Calculated properties

Compound	Space group	Case	Functional	Remark	Result
Ni(NH<sub>3</sub>)<sub>5</sub>(H<sub>2</sub>O)²⁺ (aq)	-	octahedral, triplet	ωB97M-V/SMD//B3LYP-D4 with no outer waters	-	lowest Wiberg bond order from Ni to ammonia 0.20; highest Wiberg bond order from Ni to ammonia 0.21; Ni–OH2 Wiberg bond index 0.11
cubic zinc-blende AlN with 12.5% of the cations substituted by Sc	-	stress-free, one quasi-random Al42Sc6N48 cell	DFT-LDA	-	a-axis lattice constant 4.400 Å
NH<sub>2</sub>* dissociation to NH* + H* on the NiSi(111) surface exposing both Ni and Si	-	-	r²SCAN+rVV10//rev-vdW-DF2	the same calculation in rev-vdW-DF2 missed its lab check	activation barrier relative to the adsorbed reactant 0.93 eV
fcc rhodium(111) / fcc iridium(111)	-	the lowest in energy of 3 small samples, listed from the bottom up, strained by up to 0.6%, close-packed rows parallel, with about 50% of the atoms exchanged at random between the two interfacial planes	DFT (r2SCAN)	this method missed its lab check; the mixing is imposed, and needn't be stable; it has moments that may be an artifact	W<sub>adh</sub> for Rh (bottom)/Ir (top), incl. unmixing energy 4.92 J/m²
YCuPb	No. 186	r2SCAN structure	LAK	-	ballistic conductance per unit area across the (0001) plane 0.0654 ×10¹⁵ S/m²; ballistic conductance per unit area across the (10-10) plane 0.104 ×10¹⁵ S/m²; ballistic conductance per unit area across the (11-20) plane 0.107 ×10¹⁵ S/m²; ballistic conductance per unit area across the (10-11) plane 0.0980 ×10¹⁵ S/m²
oxygen vacancy near the a-Al<sub>2</sub>O<sub>3</sub>/a-In<sub>3</sub>GaZn<sub>2</sub>O<sub>8</sub> interface	-	0.6 Å into the amorphous In3GaZn2O8 from interface 2, at a site bonded to 1 Al + 1 Ga + 1 In	hybrid DFT (HSE06)	one site in one model; not converged with the cell's size; a lower structure may be missing; this method missed its lab check	spacing of the (q/q−1) and (q+1/q) charge transition levels, U_eff = ε(q/q−1) − ε(q+1/q), at q = +1 -0.69 eV
alpha-Al<sub>2</sub>O<sub>3</sub>	-	F substituting for O neighboring an O-site vacancy, charge 0, spin 1/2, about C1 symmetry, nucleus: Al with 3 O at 1.87 to 2.05 Å, with the most spin	r²SCAN on HSE06 geometries	-	²⁷Al C<sub>Q</sub> -12.3 MHz; spin density integrated over the atom's Voronoi cell 0.254 electrons
an extra Ir atom in hydrogenated amorphous silicon carbonitride (SiCN:H) with 39% H	-	mean over cells' lowest sites	PBEsol on r²SCAN geometries	not checked against measurements; the glass is a bond-switching model; inside a band	E(+/3+) - E<sub>VBM</sub> -0.48 eV
bare Pt(111) slab	-	tetrakis(dimethylamido)hafnium adsorbed on a full inhibitor layer of aniline (bound by aniline → aniline*; 1.8 per nm²), 1.67 nm² cell, gas at 10 Pa	transition-state theory on rev-vdW-DF2//r²SCAN+rVV10	not checked against measurements; with estimated vibrations	log10 of the equilibrium fractional coverage by the intact molecule at 250 °C, ignoring reactions -9.1
Si(100)-(2×1), with one NH2 and one H on each dimer, and every NH2 on the same side of the row	-	band of the Si-N stretch of NH bonded to Mo and Si (mixed with the Mo-N stretch of NH bonded to Mo and Si; motion of the slab's own bonds; one mode per cell) at the reacting site after the step N-H* + MoO2Cl2 → N-MoO2Cl* + HCl, 1.2 nm² cell	r²SCAN+rVV10	not checked against measurements; this method's intensities are noisy on Si and Ge, and weak ones by twofold or more; the product may have lower forms	IR band intensity per simulation cell (electric field along the surface normal) 0.0 km/mol
zinc-blende Ge<sub>0.5</sub>Si<sub>0.5</sub>	-	Sr substituting for Si	hybrid DFT (HSE06)	-	d<sub>NN</sub>(Sr–Ge) at q = +1 2.80 Å; off-center displacement of Sr (charge state +1) 1.23 Å; d<sub>NN</sub>(Sr–Ge) at q = 0 2.79 Å; off-center displacement of Sr (charge state 0) 1.23 Å; d<sub>NN</sub>(Sr–Ge) at q = -1 2.80 Å; off-center displacement of Sr (charge state -1) 1.22 Å
dissociation of surface-bound cyclo[C(CHC)CCHCHCH] into cyclo[C(CHC)CCCHCH]* and H* on RuAl(100) terminated by Al	-	-	r²SCAN+rVV10//rev-vdW-DF2	the same calculation in rev-vdW-DF2 missed its lab check	activation barrier relative to the adsorbed reactant 1.42 eV
TiNiAs	No. 62	r2SCAN structure, axes b < a < c	LAK + Boltzmann transport with a constant relaxation time	the same calculation in r2SCAN missed its lab check on Hall coefficients for a constant mean free path; a component's sign depends on the scattering that is assumed	weak-field ordinary Hall coefficient at 295 K with the magnetic field along the a axis 1.71 ×10⁻¹⁰ m³/C; normal Hall coefficient at 295 K (low field along b, negative for n-type conduction) 1.15 ×10⁻¹⁰ m³/C; weak-field ordinary Hall constant at 295 K for a c-axis field (positive if hole-like) 4.58 ×10⁻¹⁰ m³/C; ordinary ⟨R<sub>H</sub>⟩ (295 K, B → 0, orientation average) 2.48 ×10⁻¹⁰ m³/C
one Zr atom on unsupported monolayer h-BN with one missing N atom	-	-	HSE06+rVV10 on r²SCAN+rVV10 geometries	the same calculation in r2SCAN+rVV10 missed its lab check	saddle-point energy for passing through, measured from the free-atom limit -0.78 eV; saddle-point energy for permeation through the sheet, relative to an adatom on the pristine sheet 0.33 eV
amorphous In-Ga-Zn oxide (In:Ga:Zn = 3:1:1)	-	O atom (bonded to 2 In, 1 Ga and 1 Zn; 3.67 Å from the defect) at interstitial H (charge -1; as a hydroxyl; nearest metals In at 2.5 Å, Zn at 2.7 Å, In at 2.7 Å, In at 2.8 Å and Zn at 3.1 Å)	LAK on r²SCAN geometries	such values missed their lab check; a learned potential made the glass; it may ionize in a larger cell; metals trap two of the electrons, and in HSE06 such forms are almost never as stable as charge +1	¹⁷O quadrupole coupling constant (C_Q) 1.88 MHz
HfZrO4	Cmmm	In on Hf's site	DD-RSH-CAM	this charge state isn't settled	d<sub>NN</sub>(In–O) at q = -3 2.15 Å; off-center displacement of In (charge state -3) 0.00 Å